| Formula | Symmetry | Case | Method | DOS within ~0.4 eV of E_F [states/eV per atom] |
|---|---|---|---|---|
| Ag7Sn | Fm-3m | neutral Sn-on-Ag antisite defect (next to 10 Ag and 2 Sn), 32-atom host supercell | DFT-PBEsol | 0.294 |
| Nb2MoReSe8 | Pmm2 | neutral Re-on-Nb antisite defect (site 2 of 2), 24-atom host supercell | DFT (LDA) | 0.378 |
| SnGe2 | I41/amd | Al replacing Sn, 1 of 10 replaced | DFT-r2SCAN | 0.148 |
| Pd12CuIn3 | P4/mmm | Hg replacing In (site 1 of 2), 1 of 6 replaced | r²SCAN-L | 0.816 |